Formula  Space group  Case  Functional  Result
NbWV<sub>2</sub>O<sub>8</sub>  Cmm2, No. 35  -1.2% biaxial strain in the (100) plane  GGA-PBEsol  distance from V to its farthest first-shell neighbor 2.061 angstrom; strain perpendicular to the (100) plane 0.556 %
NbVWS8  Cm  at 3 GPa  r2SCAN+D3(BJ)  distance from V to its farthest first-shell neighbor 2.381 angstrom; volumetric strain -9.436 %
WVO4  Cmmm  -2% biaxial strain in the (001) plane  LDA  distance from V to its farthest first-shell neighbor 1.908 angstrom; strain perpendicular to the (001) plane 1.905 %
beta-manganese pyrovanadate  C2/m, No. 12  -2.4% uniaxial strain along [010]  GGA-PBE  distance from V to its farthest first-shell neighbor 1.803 angstrom; mean strain normal to the load axis 0.821 %
TiVGa<sub>5</sub>  Pmc2<sub>1</sub>, No. 26  +2% biaxial strain in the (010) plane  r²SCAN  distance from V to its farthest first-shell neighbor 2.793 angstrom; strain perpendicular to the (010) plane -0.951 %
VRuO4  Cmmm  -2.4% uniaxial strain along [001]  GGA-PBE  distance from V to its farthest first-shell neighbor 1.911 angstrom; mean strain normal to the load axis 0.697 %
Sr2InVS6  Pmm2  -  GGA-PBEsol  distance from V to its farthest first-shell neighbor 2.414 angstrom
TiVO<sub>4</sub>  Pc, No. 7  +1% uniaxial strain along [001]  GGA-PBE  distance from V to its farthest first-shell neighbor 2.046 angstrom; mean strain normal to the load axis -0.346 %
TaV2W3  Cmmm  +1.5% uniaxial strain along [100]  LDA  distance from V to its farthest first-shell neighbor 3.147 angstrom; mean strain normal to the load axis -0.502 %
Ti<sub>3</sub>V<sub>2</sub>N<sub>5</sub>  Immm, No. 71  -  r²SCAN  distance from V to its farthest first-shell neighbor 2.102 angstrom
K<sub>2</sub>AgVSe<sub>4</sub>  Fddd, No. 70  -  GGA-PBEsol  distance from V to its farthest first-shell neighbor 2.303 angstrom
VCr<sub>3</sub>B<sub>3</sub>C  Amm2, No. 38  +1.6% biaxial strain in the (001) plane  GGA-PBEsol  distance from V to its farthest first-shell neighbor 2.253 angstrom; strain perpendicular to the (001) plane -0.922 %
VMo2Si6  Fmmm  -1.5% biaxial strain in the (100) plane  GGA-PBE  distance from V to its farthest first-shell neighbor 2.615 angstrom; strain perpendicular to the (100) plane 0.498 %
Ti<sub>5</sub>VO<sub>10</sub>  Amm2, No. 38  -  GGA-PBEsol  distance from V to its farthest first-shell neighbor 2.137 angstrom
VMoCo2Si2  Pmn21  +1.5% biaxial strain in the (001) plane  GGA-PBEsol  distance from V to its farthest first-shell neighbor 3.217 angstrom; strain perpendicular to the (001) plane -1.127 %
TiV2NbO8  Cmmm  -  GGA-PBEsol  distance from V to its farthest first-shell neighbor 1.975 angstrom
TaVO5  Pm  at 10 GPa  GGA-PBE  distance from V to its farthest first-shell neighbor 1.680 angstrom; volumetric strain -10.79 %
Nb2TiVO8  Cm  -1.6% biaxial strain in the (001) plane  GGA-PBEsol  distance from V to its farthest first-shell neighbor 2.215 angstrom; strain perpendicular to the (001) plane 1.247 %
VCuO<sub>4</sub>  Imma, No. 74  +1% uniaxial strain along [001]  r²SCAN  distance from V to its farthest first-shell neighbor 1.673 angstrom; mean strain normal to the load axis -0.044 %
Ta<sub>2</sub>Nb<sub>2</sub>VN<sub>5</sub>  Imm2, No. 44  at 4 GPa  GGA-PBEsol  distance from V to its farthest first-shell neighbor 2.178 angstrom; volumetric strain -1.171 %
Hf<sub>2</sub>V<sub>2</sub>CN<sub>3</sub>  C2/m, No. 12  +2% biaxial strain in the (100) plane  r²SCAN  distance from V to its farthest first-shell neighbor 2.340 angstrom; strain perpendicular to the (100) plane -1.255 %